Simulation summary

At the HSE06 level, CdCo3O4 (P-4m2, no. 115) (remark: not the ground state) shows a wavenumber of the lowest-lying optical phonon at the Brillouin zone centre (negative if imaginary) of 73.73 cm⁻¹.
According to PBEsol, wurtzite AlN (P63mc) (-2.4% biaxial strain in the (11-20) plane, other dimensions held) has an E_strain of 18.69 meV atom⁻¹ and an average in-plane normal stress (+ tensile, − compressive) of -12.29 GPa.
At the r²SCAN level, IrWO4 (I41md, no. 109) shows a volume of 11 Å^3/atom.
According to PBEsol, Be2Ge2P3Sb (C2, no. 5) (remark: doubtful) has a direction-averaged optical dielectric constant of 12.95 and a n_∞ (orientational average) of 3.598.
At the r²SCAN level, Cd2Zn2Se3Te (Cm, no. 8) shows an effective mass of electrons of 0.10 m0.
At the PET-OMat-S (machine-learned potential) level, BVO4 (I-4, no. 82) shows a wavenumber of the lowest-lying optical phonon at the Brillouin zone centre (negative if imaginary) of 106.6 cm⁻¹.
At the PBEsol level, NaScCu2Cl6 (R-3, no. 148) shows an ε_s of 9.
At the PBEsol level, MgNb2O6 (Amm2) shows a wavenumber of the lowest-lying optical phonon at the Brillouin zone centre (negative if imaginary) of 64.34 cm⁻¹, a direction-averaged optical dielectric constant of 3.072 and a n_∞ (orientational average) of 1.753.